Computed values

triclinic Rb₆Co₃Cl₁₄ in No. 1 | r²SCAN+U+rVV10 | m*h,a 5.6 m_e
orthorhombic Sr₂IrO₃ in No. 71, 193Ir Mössbauer spectroscopy | r2SCAN meta-GGA | Ir Mössbauer ΔEQ -1.18 mm/s | Vzz(Ir) -7.64 ×10²¹ V/m² | asymmetry parameter of the electric field gradient at Ir 0.06
TiN (001) covered by Pb (111) | r²SCAN+rVV10 | equilibrium interfacial distance d0 3.03 Å
hexagonal HfCrAs in No. 189 | r²SCAN + spin-orbit coupling | magnetocrystalline anisotropy constant -0.24 MJ/m³ | MAE -0.074 meV per magnetic atom